First-principles data

r2SCAN+rVV10 run on (NH4)2Nd2(CO3)(C2O4)3·2H2O (space group P-1) finished: E(VB) − E(VB−1) = 0.23 eV
r2SCAN+rVV10 run on C26H24Cl6N2O2Pt (space group P-1) finished: C 2p electron count per atom (filled states) = 2.8, carbon 2p band centre (filled states only, valence band top at zero) = -4.95 eV, O 2p electron count per atom (filled states) = 5.0, oxygen 2p band centre (filled states only, valence band top at zero) = -4.34 eV, Cl 3p electron count per atom (filled states) = 5.4, chlorine 3p band centre (filled states only, valence band top at zero) = -1.85 eV